Mg4Al3GaAs4O4 (#1) | PBEsol | enthalpy of formation -1.41 eV atom⁻¹